Calculated properties

GaAlO3 (Pna2_1, No. 33) (at 600 K) was studied in r²SCAN, where its median phonon mean free path for heat conduction equals 10 nm, its thermal-conductivity-weighted median phonon group velocity equals 3.9 km/s and its median τ of heat-carrying phonons equals 2.8 ps.

PrTaO4 (P21/c) (at 600 K) was studied in r²SCAN, where its median phonon mean free path for heat conduction equals 3.4 nm, its thermal-conductivity-weighted median phonon group velocity equals 2.4 km/s and its median τ of heat-carrying phonons equals 1.4 ps.

Hf2Ni2InBi (I-42d, No. 122) (at 600 K) was studied in r²SCAN, where its median phonon mean free path for heat conduction equals 36 nm, its thermal-conductivity-weighted median phonon group velocity equals 2.3 km/s and its median τ of heat-carrying phonons equals 13 ps.

MgNbOsAl (F-43m, No. 216) (at 600 K) was studied in r²SCAN, where its median phonon mean free path for heat conduction equals 21 nm, its thermal-conductivity-weighted median phonon group velocity equals 2.8 km/s and its median τ of heat-carrying phonons equals 6.6 ps.

Within r2SCAN+U, CuMgCoO4 (Imma, No. 74) (at 600 K) is found to have a median phonon mean free path for heat conduction of 64 nm, a thermal-conductivity-weighted median phonon group velocity of 4.2 km/s and a median τ of heat-carrying phonons of 13 ps.

Within r²SCAN, NaSr3TaO6 (R-3c, No. 167) (at 600 K) is found to have a median phonon mean free path for heat conduction of 14 nm, a thermal-conductivity-weighted median phonon group velocity of 2.9 km/s and a median τ of heat-carrying phonons of 3.9 ps.

Within r²SCAN, V3AsTe3 (P6_3/m, No. 176) (at 300 K) is found to have a median phonon mean free path for heat conduction of 62 nm, a thermal-conductivity-weighted median phonon group velocity of 2.2 km/s and a median τ of heat-carrying phonons of 26 ps.

BaFe2O4 (Cmc2_1, No. 36) (at 300 K) was studied in r2SCAN+U, where its median phonon mean free path for heat conduction equals 40 nm, its thermal-conductivity-weighted median phonon group velocity equals 2.5 km/s and its median τ of heat-carrying phonons equals 13 ps.

ZnGa2Te4 (I-42m) (at 600 K) was studied in r2SCAN+rVV10, where its median phonon mean free path for heat conduction equals 35 nm, its thermal-conductivity-weighted median phonon group velocity equals 1.7 km/s and its median τ of heat-carrying phonons equals 18 ps.

Within r²SCAN, BaAl4As2O12 (I4/m) (at 600 K) is found to have a median phonon mean free path for heat conduction of 17 nm, a thermal-conductivity-weighted median phonon group velocity of 3.5 km/s and a median τ of heat-carrying phonons of 5.7 ps.

GeSiS3 (P2_1/c, No. 14) (at 600 K) was studied in r2SCAN+rVV10, where its median phonon mean free path for heat conduction equals 14 nm, its thermal-conductivity-weighted median phonon group velocity equals 2.1 km/s and its median τ of heat-carrying phonons equals 6.0 ps.

Zn2SnSiN4 (I-4) (at 600 K) was studied in r²SCAN, where its median phonon mean free path for heat conduction equals 110 nm, its thermal-conductivity-weighted median phonon group velocity equals 3.9 km/s and its median τ of heat-carrying phonons equals 26 ps.

Within r²SCAN, K2ZnSi2O6 (C222_1, No. 20) (at 600 K) is found to have a median phonon mean free path for heat conduction of 1.4 nm, a thermal-conductivity-weighted median phonon group velocity of 2.2 km/s and a median τ of heat-carrying phonons of 0.89 ps.

AgSb5O13 (Cmcm, No. 63) (at 600 K) was studied in r²SCAN, where its median phonon mean free path for heat conduction equals 3.8 nm, its thermal-conductivity-weighted median phonon group velocity equals 2.4 km/s and its median τ of heat-carrying phonons equals 1.6 ps.

Within r2SCAN+U, MgFeGaO4 (Imma, No. 74) (at 600 K) is found to have a median phonon mean free path for heat conduction of 58 nm, a thermal-conductivity-weighted median phonon group velocity of 4.3 km/s and a median τ of heat-carrying phonons of 11 ps.

Within r²SCAN, BiMnS2Cl (Pnma, No. 62) (at 300 K) is found to have a median phonon mean free path for heat conduction of 19 nm, a thermal-conductivity-weighted median phonon group velocity of 1.7 km/s and a median τ of heat-carrying phonons of 12 ps.

Within r²SCAN, Y3ONSe2 (C2/m, No. 12) (at 300 K) is found to have a median phonon mean free path for heat conduction of 26 nm, a thermal-conductivity-weighted median phonon group velocity of 2.4 km/s and a median τ of heat-carrying phonons of 10 ps.

Within r2SCAN+rVV10, As2Te2S (P-1, No. 2) (at 300 K) is found to have a median phonon mean free path for heat conduction of 18 nm, a thermal-conductivity-weighted median phonon group velocity of 1.4 km/s and a median τ of heat-carrying phonons of 12 ps.

Within r2SCAN+rVV10, HfSeS (P2_1/m, No. 11) (at 600 K) is found to have a median phonon mean free path for heat conduction of 30 nm, a thermal-conductivity-weighted median phonon group velocity of 2.7 km/s and a median τ of heat-carrying phonons of 11 ps.

Within r²SCAN, Ta4Ir5Sb5 (I-4, No. 82) (at 300 K) is found to have a median phonon mean free path for heat conduction of 100 nm, a thermal-conductivity-weighted median phonon group velocity of 2.3 km/s and a median τ of heat-carrying phonons of 40 ps.

HfZrGe2O8 (I-4m2) (at 300 K) was studied in r²SCAN, where its median phonon mean free path for heat conduction equals 44 nm, its thermal-conductivity-weighted median phonon group velocity equals 3.4 km/s and its median τ of heat-carrying phonons equals 11 ps.

Within r²SCAN, CaWO4 (P2/c, No. 13) (at 300 K) is found to have a median phonon mean free path for heat conduction of 7.5 nm, a thermal-conductivity-weighted median phonon group velocity of 2.6 km/s and a median τ of heat-carrying phonons of 3.1 ps.

rutile PbO2 (at 600 K) was studied in r²SCAN, where its median phonon mean free path for heat conduction equals 12 nm, its thermal-conductivity-weighted median phonon group velocity equals 2.6 km/s and its median τ of heat-carrying phonons equals 4.5 ps.

Within r2SCAN+U, calcite-type VBO3 (R-3c, No. 167) (at 600 K) is found to have a median phonon mean free path for heat conduction of 17 nm, a thermal-conductivity-weighted median phonon group velocity of 4.5 km/s and a median τ of heat-carrying phonons of 3.8 ps.